Simulation summary

DD-r2SCANH run on AlBiO3 (C2/m), +2% biaxial strain in the (001) plane finished: calculated direct gap E_g,dir = 5.225 eV
PET-MAD-S 1.6 (machine-learned potential) run on Ta3P5 (Cmcm), -1.5% biaxial strain in the (010) plane finished: V/N = 18.5 Å³/atom
OFR2 run on cubic CuKCs2F6 (Fm-3m, cubic) finished: V/N = 17.5 Å³/atom
DFT (r2SCAN) run on tetragonal GaSc2Si2 (P4/mbm, tetragonal) finished: intrinsic resistivity at 300 K = 26.3 micro-ohm cm